Q: What does r²SCAN molecular dynamics give for the oxygen recoil atom in silica (180-atom α-quartz-type supercell at 0 K, 35.7 eV transferred to a primary knock-on atom with 2 bonded Si neighbors, impulse tilted approx. 3° from [10-10] and 28° from the direction toward one of them, Si atom at forward distance 1.4 Å and perpendicular distance 0.8 Å, individual trajectory)?
A: The kinetic energy of the struck atom (at 2.71 fs) is 26.40 eV, the kinetic energy of the struck atom (at 3.83 fs) is 18.80 eV, the kinetic energy of the struck atom (at 5.74 fs) is 16.17 eV, the kinetic energy of the struck atom (at 8.84 fs) is 16.31 eV, the kinetic energy of the struck atom (at 12.82 fs) is 11.90 eV and the kinetic energy of the struck atom (at 18.37 fs) is 7.92 eV.